Computed values

Compound, Space group, System, Functional, Remark, Specific surface energy [J/m2]
(101) Sc5RhIn4 surface, P4/mmm, 12.5 Å film, GGA-PBEsol, -, 1.5
rock-salt ScSe, Fm-3m, "(110) surface, 9.5 Å film", GGA-PBEsol, -, 0.9
MnCo3Ga2, Cmmm, "(010) surface, 11.9 Å film", r2SCAN meta-GGA, doubtful, 1.4
(110) Hf2VC3 surface, I4/mmm, 6.7 Å film, r2SCAN+SOC, doubtful: it includes the strain energy of another functional's geometry, 1.4
(100) SnHg3S4 surface, I-42m, 15.0 Å film, r2SCAN meta-GGA, -, 0.2
(110) Ti2NiAu surface, P4mm, 6.7 Å film, BEEF-vdW, doubtful: it includes the strain energy of another functional's geometry, 1.6
(001) Rh5CuAl6 surface, Immm, 19.1 Å film, r2SCAN+rVV10+SOC, doubtful: it includes the strain energy of another functional's geometry, 2.0
Ni3Cu, P4/mmm, "(110) surface, 7.0 Å film", vdW-DF-cx, doubtful: it includes the strain energy of another functional's geometry, 2.8